Computed values

When gaseous FeF2(CO)2 (name: dicarbonyldifluoroiron) is calculated with G0W0@ωB97X-D3(BJ)//ωB97X-D3(BJ) (remark: not checked against measurements), the ionisation energy of occupied level 1, counted from the highest, degenerate levels grouped is 8.9 eV, the ionisation energy of occupied level 2, counted from the highest, degenerate levels grouped is 10.6 eV, the ionisation energy of occupied level 3, counted from the highest, degenerate levels grouped is 11.5 eV, the ionisation energy of occupied level 4, counted from the highest, degenerate levels grouped is 11.8 eV, the ionisation energy of occupied level 5, counted from the highest, degenerate levels grouped is 11.9 eV and the ionisation energy of occupied level 6, counted from the highest, degenerate levels grouped is 13.0 eV.
When N on C's site near the interface of SiO2 on the polar faces of 4H-SiC (1.5 Å into the 4H-SiC from interface 1, the Si face, (0001), of 4H-SiC against SiO2, at a site bonded to 4 Si) is calculated with HISS (remark: one site in one model; the same calculation in HSE06 missed its lab check), the E_t − E_v (+1/0), 4H-SiC is 3.40 eV.